Computed values

We ran PBEsol on TiCo₂Mn in Fm3̄m and found that its average DOS within approximately ±0.2 eV of the Fermi level is 0.485 states/eV per atom, its mean magnitude of the group velocity on the Fermi surface is 2.854 10⁵ m/s, its near-E_F spin polarization is 49.92 % and its maximum site-projected spin moment is 2.995 μ_B. When CoCu in P6̄m2 is calculated with AM05, the average DOS within approximately ±0.2 eV of the Fermi level is 1.091 states/eV per atom, the mean magnitude of the group velocity on the Fermi surface is 2.977 10⁵ m/s, the near-E_F spin polarization is -67.15 % and the maximum site-projected spin moment is 1.565 μ_B.